{"compound": "In5P3As2", "space_group": "C2, No. 5", "method": "GGA-PBEsol", "remark": "without LO-TO splitting", "highest Γ-point phonon frequency [cm^-1]": 326}
{"compound": "palladium rhodium selenide (PdRhSe3)", "space_group": "R-3, No. 148", "method": "GGA-PBEsol", "remark": "without LO-TO splitting", "highest Γ-point phonon frequency [cm^-1]": 242}